DFT results

Ti2GaZn3 (space group R-3m) by DFT (LDA) (remark: doubtful: it includes the strain energy of another functional's geometry) => ΔE_f -0.3 eV/atom
Ti2Pd3Pt3 (space group R-3m), SL with (m, n) = (2, 2) by MS-B86bl (remark: doubtful: it includes the strain energy of another functional's geometry) => ΔE_f -0.8 eV/atom
Ti2Cu5Ni5 (space group Pmma), 2 + 2 superlattice by DFT (PBEsol) => ΔE_f -0.2 eV/atom
HfZrCN (space group P-3m1), 4 + 4 superlattice by PET-OMat-S (machine-learned potential) => ΔE_f -1.4 eV/atom
MnWO4 (space group P2/c) by DFT (r2SCAN) (remark: not the ground state) => ΔE_f -2.3 eV/atom [measured: formation enthalpy = -1306 kJ/mol (298 K)]
Nb2Al3Pt3 (space group Pmmn), 2 + 2 superlattice by DFT (r2SCAN) => ΔE_f -0.6 eV/atom
Zn2SiGeP2Sb2 (space group P1), SL with (m, n) = (3, 3) by DFT (PBEsol) => ΔE_f -0.1 eV/atom
Ta4FeCo (space group I422) by MS0 (remark: doubtful: it includes the strain energy of another functional's geometry) => ΔE_f -0.1 eV/atom